Simulation summary

rev-vdW-DF2 run on reaction Co(Me-amd)2* → Co(CH3NC(CH2)NCH3)(Me-amd)* + H* on Si-terminated CoSi2(111), Me-amd: N,N'-dimethylacetamidinate (remark: this method puts whole depositions too far uphill) finished: ΔrE for separately adsorbed species = -0.29 eV
r²SCAN+rVV10 run on clean (110) surface of tungsten, reaction [I]* + HfCp(NMe2)3 → NMe2* + [I]Hf(C5H5)(NMe2)2 (HfCp(NMe2)3 = (cyclopentadienyl)tris(dimethylamido)hafnium) at a full inhibitor layer of iodoethane (bound by EtI → C2H4* + I* + ½ H2; 2.7 per nm²), surface cell area 1.48 nm² finished: reacting Hf···I separation at the transition state = 3.18 Å, reacting Hf···N separation at the transition state = 2.74 Å, reacting N···W separation at the transition state = 2.28 Å
PW6B95-D3(BJ)//ωB97X-D3(BJ) run on vapor-phase conversion of Zn(CH3)2 and CH3 into Zn(CH2)(CH3) and CH4 by an abstraction mechanism finished: ΔH_rxn at 298 K = -20.5 kJ mol⁻¹
r2SCAN meta-GGA run on GaN (P63mc) with O on 2.78% of the N sites (1.2×10²¹ cm⁻³), periodic array of neutral dopants, at the undoped r2SCAN lattice, no spin-orbit coupling (remark: not checked against measurements) finished: Fermi level position above the CBM (pristine host, same electron density, compensating jellium) = 1.343 eV
HSE06 hybrid DFT run on a Si dangling bond (backed by two O and one Ge) near the interface of SiO2 on Ge(001), 1.1 Å into the amorphous SiO2 from interface 2, total charge 0, reaction: Si• + HF → Si-F + H (remark: one path at one site in one model; the released atom ends up bonded, not free; not checked against measurements) finished: energy of the initial state with respect to the neutral dangling bond plus free HF = -0.17 eV, transition-state energy, ETS, with the bare neutral dangling bond and HF in the gas phase as the energy zero = 0.02 eV, total-energy change from separated reactants to separated products = -0.48 eV
LC-ωPBE-D3(BJ)/SMD//B3LYP-D4 with no outer waters run on aqueous complexation reaction [Ga(H2O)6]³⁺ + C2H3N4⁻ = [Ga(C2H4N4)(OH)(H2O)4]²⁺ + H2O, ligand, in any protonation state: 3-amino-1,2,4-triazole (remark: the same calculation in ωB97M-V/SMD missed its lab check; the method's mean absolute error on like measurements is 8.8 log units) finished: decadic logarithm of the complexation constant at 25 °C = 26.4
r²SCAN ΔSCF on r²SCAN+rVV10 geometries run on bare amorphous InGaZnO4, surface Ga atom (bonded to 3 O, and to Cl of the adsorbate; 1.2 Å below the adsorbate-free surface's top heavy atom) beside intact adsorbed TaCl5, coverage 0.86 per nm² (remark: its lab check passed, but had no case like this; one small patch, and a learned potential made the glass; partly dissociated, with a bond stretched by over 18%; its calibration, in a metal, may not carry over; a bond of the surface opens) finished: Ga 2p3/2 core-electron binding energy (CEBE) from the adsorbate-free substrate's vacuum level on a scale anchored to one measured line = 1123.96 eV
HSE06 on r²SCAN geometries run on a-In–Ga–Zn–O with cation ratio In:Ga:Zn = 2:3:1, In atom (bonded to 6 O; 2.57 Å from the defect) at interstitial H (charge -1; as a hydroxyl; nearest metals Zn at 2.4 Å, In at 2.5 Å, In at 2.5 Å, In at 2.6 Å and In at 2.9 Å) (remark: such values missed their lab check, which had only other elements; a learned potential made the glass; metals trap two of the electrons, and in HSE06 such forms are almost never as stable as charge +1; includes a lasting rearrangement of the glass) finished: C_Q (e²qQ/h) of ¹¹⁵In = -311 MHz
r²SCAN+rVV10 run on wurtzite GaN alloyed with Y at 8.33% of the cation sites, (0001) thin film under -3% biaxial strain, one quasirandom Ga44Y4N48 supercell finished: V/N_cation = 22.61 Å³, unit-cell c/a ratio = 1.696, average internal parameter u = 0.3700, average in-plane stress (positive = tensile, negative = compressive) = -12.6 GPa
a mean-field microkinetic model on r²SCAN+rVV10//rev-vdW-DF2 (worse than guessing on published processes) run on NiAl thermal ALD on Al/Ni-terminated NiAl(110) using CpNi(NO) followed by Al(CH3)3, doses: 10 Pa for 2 s then 100 Pa for 10 s, with 5 s purges (remark: this model missed its lab check; the model has no sink for the precursor's carbon, so any that stays limits growth; no growth of NiAl, with solid C favoured; that may be false, as this functional puts deposition too far uphill) finished: net Al deposition per ALD cycle at 100 °C = 0.00 atoms/nm², net Ni deposition per ALD cycle at 100 °C = 0.00 atoms/nm², net Al deposition per ALD cycle at 200 °C = 0.00 atoms/nm², net Ni deposition per ALD cycle at 200 °C = 0.00 atoms/nm², net Al deposition per ALD cycle at 400 °C = 0.89 atoms/nm², net Ni deposition per ALD cycle at 400 °C = 0.00 atoms/nm²
rev-vdW-DF2 run on *RhCl(CO)2 + *AlI2 → *Rh(CO)2 + *AlClI2 on the mixed Al/Rh-terminated RhAl(110) surface (remark: this method missed its lab check; a pose with a barely broken bond is lower; close to its periodic image, so may depend on the cell's size) finished: Ea relative to separately adsorbed reactants = 0.34 eV
HSE06 on r²SCAN geometries run on gallium arsenide (GaAs) [F-43m], manganese on the gallium sublattice at the As-core 90° Shockley partial dislocation, Burgers vector 1/6⟨112⟩, line along ⟨110⟩, glide plane (111), core structure: glide set, with the double-period reconstruction, one defect per 16.0 Å of line (remark: the same calculation in r2SCAN missed its lab check in Si; includes the potential of a charged line, which depends on the cell) finished: Eb to the dislocation (Eb > 0 attractive), EF − E_VBM = 0.25 eV = 0.78 eV, Eb to the dislocation (Eb > 0 attractive), EF − E_VBM = 1.11 eV = 0.78 eV
ωB97M-V without VV10//ωB97X-D3(BJ) run on gaseous MoI, name: molybdenum monoiodide finished: permanent dipole moment = 5.25 D
optB88-vdW//rev-vdW-DF2 run on reaction Al(CH3CH(CH3)O)(CH3)2* → Al(CH3CH(CH3)O)(CH3)* + CH3* on Al-terminated Al3Ti(110) (remark: the same calculation in rev-vdW-DF2 missed its lab check; no saddle, as the path falls straight to the products; a reactant or product has no intact minimum) finished: top of the proposed energy profile, with the gas-phase reactant as the zero of energy = -1.90 eV
HSE06-D3(BJ)//r²SCAN+rVV10 run on amorphous HfO2 with 6.7 OH per nm², reaction O-[C6H11]* + Hf(NMe2)4 → O-Hf(NMe2)3* + [C6H11]NMe2 (Hf(NMe2)4 = tetrakis(dimethylamido)hafnium) at a full inhibitor layer of 3-hexyne (bound by hexyne + H* → C6H11*; 2.5 per nm²), 1.19 nm² cell (remark: not checked against measurements; one patch of a glass that a learned potential made) finished: reaction energy to the adsorbed products, relative to the separated reactants = -0.57 eV
HSE06 on r²SCAN+rVV10 geometries run on a free-standing (100) film of 6 cation layers cut from brookite (Pbca) TiO2, indexed on a 9.2 × 5.4 × 5.1 Å cell, with 1 NH3 taken up on each face per 28 Å² cell (remark: not checked against measurements; sensitive to the arrangement of H) finished: magnitude of the vacuum-level step across the film = 0.00 eV, shift in bulk-based ionization potential from the bare-slab value (averaged over both surfaces) = -1.92 eV
rev-vdW-DF2 run on F-transfer step from adsorbed RuF2 to the Ru(0001) surface, RuF2* → RuF* + F* (remark: this method missed its lab check) finished: activation barrier relative to the adsorbed reactant = 0.16 eV
CCSD(T)//ωB97X-D3(BJ) run on appearance of F⁺ from gaseous (CF3)2CHOH under electron impact (co-products: CF3CH(CF2)OH + 2 e⁻), parent molecule: hexafluoroisopropanol finished: thermodynamic threshold (T = 0 K) = 22.67 eV
r²SCAN + transition-state theory with r²SCAN vibrations run on Ni5Al3 [Cmmm], 0.2 at.% off stoichiometry on the Al-rich side, lattice constants a < b (remark: this method missed its lab check on diffusion in compounds; a lower path may exist) finished: Arrhenius activation energy of the c-axis mass-transport diffusion coefficient of Al (not the tracer coefficient) at 300 °C = 3.11 eV, log10 D_Al (cm²/s) at 100 °C, ∥ c, net transport, not tracer = -41.9, log10 D_Al (cm²/s) at 300 °C, ∥ c, net transport, not tracer = -28.0, log10 D_Al (cm²/s) at 400 °C, ∥ c, net transport, not tracer = -23.9, D0 of Al for net transport (not tracer), ∥ c = 0.2 cm²/s, Va of D_Al parallel to the c-axis (net-transport diffusivity, not tracer) = 0.79 atomic volumes
LAK on r²SCAN geometries run on amorphous In-Ga-Zn oxide (In:Ga:Zn = 2:1:1), O atom (bonded to 2 In and 1 Ga; 3.42 Å from the defect) at interstitial H (charge -1; as H on metal; nearest metals Zn at 1.5 Å, Ga at 2.1 Å, In at 2.6 Å, In at 3.2 Å and Ga at 3.5 Å) (remark: such values missed their lab check; a learned potential made the glass; usually not the lowest form at this charge) finished: ¹⁷O quadrupole coupling constant (C_Q) = 4.42 MHz
LAK run on SrPdGe3 [I4mm], r2SCAN structure finished: specific Sharvin conductance, (001) plane = 0.386 ×10¹⁵ S/m², specific Sharvin conductance, (100) plane = 0.526 ×10¹⁵ S/m², specific Sharvin conductance, (110) plane = 0.525 ×10¹⁵ S/m², specific Sharvin conductance, (101) plane = 0.514 ×10¹⁵ S/m², specific Sharvin conductance, (111) plane = 0.517 ×10¹⁵ S/m²
r²SCAN-D4/SMD//B3LYP-D4 run on the aqueous cleavage of the Si-N bond of SiF-NH at a corner of the cage Si4(NH)6, whose other corners bear H (a cluster model of silicon nitride) by F⁻, 3 further explicit waters, etchant at 1 mol/L, associative path (remark: this method missed its lab check; ωB97M-V's Si-N barriers are far below those from measured etch rates) finished: Gibbs free energy barrier at 25 °C (largest rise from the reactants or any preceding minimum) = 54.4 kJ mol⁻¹, lg(k/s⁻¹) per bond from Eyring theory at 25 °C and c(etchant) = 1 mol/L = 3.3
transition-state theory on r²SCAN-D4//PBE0-D3(BJ) with Lindemann falloff run on gas-phase reaction Pt(acac)2 → Pt(acac)(CH3) + CH3C(O)CHCO, acac: acetylacetonate (remark: the same calculation in ωB97M-V missed its lab check on main-group rates; the saddle lies below the separated products; a bond opens before this saddle, over an unknown barrier) finished: log k upper limit (base 10, k in s⁻¹) at 300 °C and 100 Pa N2 = -5.8
RPBE on r²SCAN geometries run on tungsten disilicide (WSi2) [I4/mmm], 1/2[1-11](110) slip, glide-plane interlayer distance 2.20 Å, compressed 3% perpendicular to the slip plane, enthalpy at that constant normal stress (remark: not checked against measurements) finished: unstable stacking fault energy γ_usf with in-plane relaxation also allowed = 2080 mJ/m²